DFT results

According to r2SCAN, Gd3AlCrS7 (space group P1) has a single-crystal elastic constant C11 of 95.2 GPa, a single-crystal elastic constant C12 of 47.9 GPa, a single-crystal elastic constant C13 of 46.5 GPa, a single-crystal elastic constant C22 of 112 GPa, a single-crystal elastic constant C23 of 36.4 GPa and a single-crystal elastic constant C33 of 112 GPa.
According to r2SCAN, CrPd4Cu3 (space group P4/mmm) has a V/N of 13.6 Å³/atom.